Calculated properties

Formula  Space group  System  Theory  Remark  Result
monoclinic Cs<sub>5</sub>F<sub>4</sub>Br  C2/m  -  PET-MAD-S 1.6 (machine-learned potential)  -  Hill-averaged shear modulus G<sub>H</sub> 8.08 GPa; Hill-averaged Young's modulus 20.85 GPa; ν<sub>H</sub> 0.290; polycrystalline longitudinal elastic wave velocity v<sub>l</sub> 2.500 km s⁻¹; polycrystalline shear wave velocity 1.360 km s⁻¹; Θ<sub>D</sub> (elastic) 143.5 K
cubic Ni<sub>2</sub>Ti  Fd-3m  -  PET-OMat-S (machine-learned potential)  -  Hill-averaged shear modulus G<sub>H</sub> 90.73 GPa; Hill-averaged Young's modulus 233.6 GPa; elastic stiffness c11 273.1 GPa; elastic stiffness c12 137.9 GPa; elastic stiffness c44 110.5 GPa; ν<sub>H</sub> 0.287
tetragonal In<sub>2</sub>AuSrGe  I4mm  -  PET-OMat-S (machine-learned potential)  -  Hill-averaged shear modulus G<sub>H</sub> 22.99 GPa; Hill-averaged Young's modulus 60.05 GPa; elastic stiffness c11 75.38 GPa; elastic stiffness c12 39.58 GPa; elastic stiffness c13 35.42 GPa; elastic stiffness c33 94.30 GPa
FeAs2  Pnnm  at 2 GPa  GGA-PBEsol  -  Hill-averaged shear modulus G<sub>H</sub> 126.7 GPa; Hill-averaged Young's modulus 304.3 GPa; ν<sub>H</sub> 0.201; polycrystalline longitudinal elastic wave velocity v<sub>l</sub> 6.570 km s⁻¹; polycrystalline shear wave velocity 4.021 km s⁻¹
rhombohedral Li<sub>4</sub>NaNBr<sub>2</sub>  R-3m  -  MACE-MPA-0 (machine-learned potential)  -  Hill-averaged shear modulus G<sub>H</sub> 24.55 GPa; Hill-averaged Young's modulus 60.02 GPa; elastic stiffness c11 72.99 GPa; elastic stiffness c12 27.51 GPa; elastic stiffness c13 13.13 GPa; elastic stiffness c33 71.80 GPa
Nb2MoCo  P4/mmm  -  SevenNet-l3i5 (machine-learned potential)  -  Hill-averaged shear modulus G<sub>H</sub> 23.97 GPa; Hill-averaged Young's modulus 69.21 GPa; elastic stiffness c11 230.6 GPa; elastic stiffness c12 201.8 GPa; elastic stiffness c13 186.4 GPa; elastic stiffness c33 233.5 GPa
CdPb3S2Se2  Pmm2  -  PET-OMAD-S (machine-learned potential)  -  Hill-averaged shear modulus G<sub>H</sub> 24.20 GPa; Hill-averaged Young's modulus 63.35 GPa; ν<sub>H</sub> 0.309; polycrystalline longitudinal elastic wave velocity v<sub>l</sub> 3.355 km s⁻¹; polycrystalline shear wave velocity 1.764 km s⁻¹; Θ<sub>D</sub> (elastic) 199.5 K
triclinic K<sub>2</sub>Sb<sub>2</sub>SSe<sub>3</sub>  P1  -  PET-OMAD-S (machine-learned potential)  -  Hill-averaged shear modulus G<sub>H</sub> 7.68 GPa; Hill-averaged Young's modulus 19.84 GPa; ν<sub>H</sub> 0.291; polycrystalline longitudinal elastic wave velocity v<sub>l</sub> 2.576 km s⁻¹; polycrystalline shear wave velocity 1.398 km s⁻¹; Θ<sub>D</sub> (elastic) 147.5 K
tetragonal CuAuPt<sub>2</sub>  P4/mmm  -  PET-OMat-S (machine-learned potential)  -  Hill-averaged shear modulus G<sub>H</sub> 37.69 GPa; Hill-averaged Young's modulus 105.5 GPa; elastic stiffness c11 203.3 GPa; elastic stiffness c12 171.1 GPa; elastic stiffness c13 153.4 GPa; elastic stiffness c33 219.9 GPa
cubic VHf<sub>3</sub>C<sub>4</sub>  Pm-3m  -  PET-OMAD-S (machine-learned potential)  -  Hill-averaged shear modulus G<sub>H</sub> 162.0 GPa; Hill-averaged Young's modulus 396.6 GPa; elastic stiffness c11 539.9 GPa; elastic stiffness c12 89.25 GPa; elastic stiffness c44 129.6 GPa; ν<sub>H</sub> 0.224
monoclinic Ag<sub>2</sub>Pt<sub>5</sub>Pd  P2/m  -  PET-OMAD-S (machine-learned potential)  -  Hill-averaged shear modulus G<sub>H</sub> 57.30 GPa; Hill-averaged Young's modulus 157.7 GPa; maximum phonon frequency at Γ (simulation cell) 219.8 cm^-1; Pt<sub>3</sub>Ag–Pd<sub>3</sub>Ag mixing energy (R-3m endmembers as reference) -17.76 meV atom⁻¹; ν<sub>H</sub> 0.376; polycrystalline longitudinal elastic wave velocity v<sub>l</sub> 4.043 km s⁻¹
cubic Sn<sub>2</sub>FeMn  Fm-3m  -  PET-OMat-S (machine-learned potential)  -  Hill-averaged shear modulus G<sub>H</sub> 30.24 GPa; Hill-averaged Young's modulus 83.06 GPa; elastic stiffness c11 177.2 GPa; elastic stiffness c12 75.42 GPa; elastic stiffness c44 21.05 GPa; ν<sub>H</sub> 0.373
cubic TaNa<sub>3</sub>S<sub>4</sub>  P-43m  -  SOGGA  -  Hill-averaged shear modulus G<sub>H</sub> 4.01 GPa; Hill-averaged Young's modulus 10.50 GPa; elastic stiffness c11 22.76 GPa; elastic stiffness c12 2.44 GPa; elastic stiffness c44 1.90 GPa
rhombohedral B<sub>5</sub>P<sub>3</sub>AsSb  R3m  -  GGA-PBEsol  -  Hill-averaged shear modulus G<sub>H</sub> 120.6 GPa; Hill-averaged Young's modulus 283.0 GPa; elastic stiffness c11 308.3 GPa; elastic stiffness c12 72.44 GPa; elastic stiffness c13 45.42 GPa; elastic stiffness c33 357.1 GPa
tetragonal SnSr<sub>2</sub>BaO  P4/mmm  -  SevenNet-0 (machine-learned potential)  -  Hill-averaged shear modulus G<sub>H</sub> 20.38 GPa; Hill-averaged Young's modulus 52.69 GPa; maximum phonon frequency at Γ (simulation cell) 255.3 cm^-1; Ba<sub>3</sub>SnO–Sr<sub>3</sub>SnO mixing energy (Pm-3m endmembers as reference) 13.82 meV atom⁻¹; ν<sub>H</sub> 0.293; polycrystalline longitudinal elastic wave velocity v<sub>l</sub> 3.735 km s⁻¹
tetragonal GaIr<sub>3</sub>V<sub>2</sub>  P4/mmm  -  MACE-MPA-0 (machine-learned potential)  -  Hill-averaged shear modulus G<sub>H</sub> 96.49 GPa; Hill-averaged Young's modulus 256.3 GPa; elastic stiffness c11 449.6 GPa; elastic stiffness c12 125.5 GPa; elastic stiffness c13 194.7 GPa; elastic stiffness c33 319.6 GPa
orthorhombic NiV<sub>2</sub>  Fmmm  -  MEAM (force field)  doubtful: it relaxed to a cell whose proportions differ from the given one's by over 8%  Hill-averaged shear modulus G<sub>H</sub> 70.03 GPa; Hill-averaged Young's modulus 185.6 GPa; ν<sub>H</sub> 0.325; polycrystalline longitudinal elastic wave velocity v<sub>l</sub> 6.234 km s⁻¹; polycrystalline shear wave velocity 3.175 km s⁻¹; Θ<sub>D</sub> (elastic) 452.9 K
orthorhombic Sn<sub>3</sub>FeTi<sub>2</sub>  Cmmm  -  SevenNet-0 (machine-learned potential)  not the ground state  Hill-averaged shear modulus G<sub>H</sub> 27.71 GPa; Hill-averaged Young's modulus 75.43 GPa; ν<sub>H</sub> 0.361; polycrystalline longitudinal elastic wave velocity v<sub>l</sub> 4.358 km s⁻¹; polycrystalline shear wave velocity 2.031 km s⁻¹; Θ<sub>D</sub> (elastic) 247.1 K
trigonal Sr<sub>3</sub>As<sub>2</sub>  P-3m1  -  PET-OMAD-S (machine-learned potential)  -  Hill-averaged shear modulus G<sub>H</sub> 15.20 GPa; Hill-averaged Young's modulus 39.48 GPa; elastic stiffness c11 64.74 GPa; elastic stiffness c12 28.24 GPa; elastic stiffness c13 29.48 GPa; elastic stiffness c33 28.35 GPa
monoclinic CaSr<sub>2</sub>BaS<sub>4</sub>  P2/m  -  PET-MAD-S 1.6+D3(BJ) (machine-learned potential)  -  Hill-averaged shear modulus G<sub>H</sub> 34.46 GPa; Hill-averaged Young's modulus 85.21 GPa; ν<sub>H</sub> 0.236; polycrystalline longitudinal elastic wave velocity v<sub>l</sub> 5.247 km s⁻¹; polycrystalline shear wave velocity 3.083 km s⁻¹; Θ<sub>D</sub> (elastic) 336.9 K
orthorhombic In<sub>3</sub>Al<sub>2</sub>As<sub>2</sub>Bi<sub>3</sub>  Imm2  -  PET-OMAD-S+D3(BJ) (machine-learned potential)  -  Hill-averaged shear modulus G<sub>H</sub> 18.67 GPa; Hill-averaged Young's modulus 49.62 GPa; ν<sub>H</sub> 0.329; polycrystalline longitudinal elastic wave velocity v<sub>l</sub> 3.374 km s⁻¹; polycrystalline shear wave velocity 1.703 km s⁻¹; Θ<sub>D</sub> (elastic) 182.3 K
trigonal Al<sub>5</sub>GaN<sub>4</sub>P<sub>2</sub>  P3m1  -  PET-MAD-S 1.6 (machine-learned potential)  -  Hill-averaged shear modulus G<sub>H</sub> 74.63 GPa; Hill-averaged Young's modulus 191.6 GPa; elastic stiffness c11 233.2 GPa; elastic stiffness c12 88.72 GPa; elastic stiffness c13 99.56 GPa; elastic stiffness c33 294.9 GPa
tetragonal HgCd<sub>2</sub>MgTe<sub>4</sub>  I-42m  -  PET-OMAD-S (machine-learned potential)  -  Hill-averaged shear modulus G<sub>H</sub> 10.95 GPa; Hill-averaged Young's modulus 29.97 GPa; elastic stiffness c11 46.17 GPa; elastic stiffness c12 34.05 GPa; elastic stiffness c13 33.91 GPa; elastic stiffness c33 46.45 GPa
cubic IrMn<sub>3</sub>  Pm-3n  -  SevenNet-0 (machine-learned potential)  not the ground state  Hill-averaged shear modulus G<sub>H</sub> 51.91 GPa; Hill-averaged Young's modulus 122.6 GPa; elastic stiffness c11 187.1 GPa; elastic stiffness c12 2.55 GPa; elastic stiffness c44 34.61 GPa; ν<sub>H</sub> 0.181